{"compound": "(101) surface of α-cristobalite SiO₂ with a single-silanol density of 4.9 nm⁻²", "system": "N atom (in a molecule with no bond to the surface; bonded to H, N and C; donating an H bond to O) of intact adsorbed benzotriazole, coverage = 0.61/nm2", "method": "HSE06 ΔSCF on r2SCAN+rVV10 geometries", "remark": "not checked against measurements", "core-level N 1s binding-energy shift (relative to N bonded to H, C and N in gaseous benzotriazole) [eV]": -0.18}
{"compound": "β-Si₃N₄", "system": "Sc_Si center, charge -1, atom: N with 2 Si at 1.66 to 1.67 Å and 1 Sc at 1.99 Å, 2.0 Å from the defect", "method": "r2SCAN ΔSCF", "remark": "such values missed their lab check", "N 1s binding energy shift with respect to the corresponding site in the pristine bulk [eV]": -1.89, "ΔEB(N 1s) relative to the perfect-crystal N site average [eV]": -1.79, "N 1s BE shift due to initial-state effects, relative to the same lattice site in the pristine bulk [eV]": -1.76, "final-state term of the N 1s CLS (referenced to the equivalent site in the defect-free bulk) [eV]": -0.13}